Computed values

compound & space group & theory & electrons per atom (filled shells, Co 3d) & band centre from the Fermi level (filled shells, Co 3d) [eV] & electrons per atom (filled shells, Ni 3d) & band centre from the Fermi level (filled shells, Ni 3d) [eV] & electrons per atom (filled shells, Sn 5s) & band centre from the Fermi level (filled shells, Sn 5s) [eV] \\
\hline
CoNi2Sn4 & C2/m & r²SCAN & 8.1 & -1.39 & 8.9 & -1.97 & 1.5 & -7.44 \\